1. NbO$_6$Sr$_2$Zr (space group P4/mmm, #123): PW91 N(E) within ~0.2 eV of E$_F$ 0.226 states/eV per atom
2. NaMn7O7F (space group P3m1), -1.6% uniaxial strain along [0001]: GGA-PBEsol (remark: not the ground state) largest local magnetic moment (spin contribution) 4.456 μ_B
3. Li$_3$Ni$_2$O$_6$Sb (space group C2/c, #15): GGA-PBE magnetization M 0.33 μB/atom
4. F$_6$K$_2$MnNi (space group R3m, #160): r²SCAN magnetization M 0.20 μB/atom